Computed values

[HSE06 ΔSCF on r2SCAN+rVV10 geometries] pristine anatase TiO₂(101), surface Ti atom (bonded to 5 O, and to Cl of the adsorbate; 0.8 Å below the adsorbate-free surface's top heavy atom; one of 2 alike) beside intact adsorbed MoOCl4, surface coverage 0.86 nm⁻² (remark: its lab check passed, but had no case like this; partly dissociated, with a bond stretched by over 18%; at best metastable, as a reacted form is lower; less sure for a transition metal in a compound): Ti 2p3/2 binding energy shift relative to the substrate peak = -0.15 eV
[PBEsol ΔSCF on r2SCAN+rVV10 geometries] bare C54-TiSi2(001), surface Ti atom (bonded to 6 Si, and to N, O and C of the adsorbate; level with the adsorbate-free surface's top heavy atom) beside reacted Co(CO)3(NO) (split into C3CoO3 (on Si and Ti), N (on Si and Ti) and O (on Si and Ti)), coverage 0.64 per nm² (remark: its lab check passed, but had no case like this; the thin slab distorts; the surface is metastable, as it has a lower form; other products may be lower): Ti 2p3/2 binding energy shift relative to the substrate peak = 0.68 eV
[RPBE ΔSCF on r2SCAN+rVV10 geometries] bare TiN(100), surface Ti atom (bonded to 5 N, and to Cl of the adsorbate; 0.1 Å above the adsorbate-free surface's top heavy atom) beside the adsorbed product of the step TiCl4 → TiCl3* + Cl*, coverage 0.86 per nm² (remark: its lab check passed, but had no case like this; not fully relaxed in its magnetic state; the product may have lower forms): Ti 2p3/2 binding energy shift relative to the substrate peak = 0.50 eV